Calculated properties

* Ni4Co3V9C36Cl32 (P1): r2SCAN+rVV10 E_form -0.83 eV atom⁻¹
* SrBeSi(0001) slab (P6_3/mmc, No. 194): DFT (r2SCAN) work function Φ 1.92 eV
* Al4TiO8 (R-3m, No. 166): hybrid DFT (HSE06) volume 9.6 Å3/atom
* Al2(N3)3N (R-3m, No. 166): DFT (r2SCAN) E_form 0.18 eV atom⁻¹
* Sc3AsSe6 (C2/c): r2SCAN+rVV10 magnetic moment 0.00 μB/atom
* GaAlN2 (P3m1, No. 156): DFT (r2SCAN) modulus of rigidity 122 GPa, Young's modulus (Y) 306 GPa
* In3SbS4 (P2_1/m, No. 11): r2SCAN+rVV10 magnetic moment 0.00 μB/atom
* In2B (P-1, No. 2), non-spin-polarized: DFT (r2SCAN) ρ 6.18 g/cm3, cohesive energy Ec 3.64 eV atom⁻¹, N(EF) 0.128 per eV per atom
* FeSb3O6 (P2_1/c, No. 14): r2SCAN+U+rVV10 E_form -1.52 eV atom⁻¹
* AuCrSnTe5 (P2/m, No. 10): r2SCAN+rVV10 ρ 7.23 g/cm3, formation energy ΔEcp relative to the most competing phases 19 meV/atom, cohesive energy Ec 3.18 eV atom⁻¹, N(EF) 0.15 per eV per atom
* Mn2Tl3As2 (I4/mmm): DFT (r2SCAN) compression modulus 39 GPa
* HfZr8Os3B12 (Pmmm, No. 47): DFT (r2SCAN) magnetic moment 0.00 μB/atom
* Zn6FeGaO9 (P6_3/mmc, No. 194): r2SCAN+U compression modulus 164 GPa
* Ba3SrSc2Os2O12 (Pn-3m, No. 224): DFT (r2SCAN) energy gain ΔE of the lowest spin order identified, collinear or noncollinear, vs. the candidate's own order 8.2 meV per magnetic atom, non-collinear energy gain ΔE at fixed cell and atomic positions 3.9 meV per magnetic atom, relative spin angle θ for the closest neighbors that are not collinear 121 degrees, noncollinear stabilization energy relative to the most stable collinear configuration 3.9 meV per magnetic atom, noncoplanar energy gain ΔE vs. the lowest collinear or coplanar spin arrangement 3.9 meV per magnetic atom, energy of the FM state above the lowest magnetic order (collinear or noncollinear) 100 meV per magnetic atom
* MnCoB (Fmmm, No. 69): DFT (r2SCAN) largest atomic magnetic moment 2.86 μB, magnetic polarization J 0.80 T, Fermi-level spin polarization magnitude 52 %, E(lowest non-FM order) − E(FM) -25 meV per magnetic atom
* La3ScGe3 (Pnma): DFT (r2SCAN) ρ 6.12 g/cm3, formation energy ΔEcp relative to the most competing phases 97 meV/atom, cohesive energy Ec 4.80 eV atom⁻¹, N(EF) 0.46 per eV per atom
* MnPd4Te (I4/mmm, No. 139): DFT (r2SCAN) magnetic moment 0.00 μB/atom
* LiAlB4C4 (P21/c): derived from diffusion Monte Carlo on cohesion (with LDA's fixed nodes) and from the RPA on formation and cohesion (on r2SCAN's orbitals) cohesive-energy deficit in the random-phase approximation (RPA) 0.37 eV atom⁻¹
* LaAl3Te6 (P6_422, No. 181): r2SCAN+rVV10 E_form -0.82 eV atom⁻¹
* Si5O6N4H4 (I-4, No. 82): hybrid DFT (HSE06) calculated bandgap 5.60 eV
* Mg5B4 (P-6m2): DFT (r2SCAN) magnetic moment 0.00 μB/atom
* Ag3Mn(NO3)F6 (P1): DFT (r2SCAN) (remark: the magnetic order is undecided) magnetic moment 0.21 μB/atom
* Ni3CoMnGeO8 (R3m, No. 160): r2SCAN+U volume 10.1 Å3/atom
* TiW3Si2 (Fmm2, No. 42): DFT (r2SCAN) ρ 12.47 g/cm3, formation energy ΔEcp relative to the most competing phases 48 meV/atom, cohesive energy Ec 6.64 eV atom⁻¹, N(EF) 0.71 per eV per atom
* ZrMn2Ru3 (P-3m1), (0001) surface: DFT (r2SCAN) work function Φ 3.96 eV
* FeGaN2 (P3m1, No. 156): DFT (r2SCAN) magnetization allowing for noncollinear spins 0.00 T, net magnetic moment per magnetic atom with unconstrained spin directions 0.00 μB
* Ca4Cu3S5 (P6_3/mmc, No. 194): DFT (r2SCAN) ρ 3.56 g/cm3, formation energy ΔEcp relative to the most competing phases 92 meV/atom, cohesive energy Ec 4.50 eV atom⁻¹, N(EF) 0.12 per eV per atom
* Ta2W3Mo2 (R-3m): DFT (r2SCAN) magnetic moment 0.00 μB/atom
* Fe3TaSe5 (P2_1, No. 4): r2SCAN+rVV10 ρ 6.07 g/cm3, formation energy ΔEcp relative to the most competing phases 52 meV/atom, cohesive energy Ec 4.58 eV atom⁻¹
* CsCl-type RuSi (Pm-3m, No. 221): DFT (LDA) E_form -0.70 eV atom⁻¹; vs expt.: RuSi (phase not stated): formation enthalpy -67 kJ/mol (298 K)
* Na2Hf4V3N9 (C2/m, No. 12): DFT (r2SCAN) largest atomic magnetic moment 1.30 μB, magnetic polarization J 0.00 T, Fermi-level spin polarization magnitude 0.00 %
* ZrRuF8 (Cmmm, No. 65): r2SCAN+rVV10 E_form -2.94 eV atom⁻¹